Crystal	Symmetry	System	Method	Calculated absolute difference between the G0W0 band gap and 1.7 eV [eV]
CdInGaTe4	I-4	start: r²SCAN	derived from G₀W₀@r²SCAN	0.14
Ag2MgGeS4	I-4	-	derived from G₀W₀@r²SCAN	0.90
AgLaOTe	P4/nmm	start: r²SCAN	derived from G₀W₀@r²SCAN	0.91
rhombohedral Na4Sb2Sr	R-3m, no. 166	start: r²SCAN	derived from G₀W₀@r²SCAN	0.06
rhombohedral Ag3HS2	R-3m, no. 166	-	derived from G₀W₀@r²SCAN	0.97
monoclinic I4SiSr4	C2/m, no. 12	start: r²SCAN	derived from G₀W₀@r²SCAN	0.26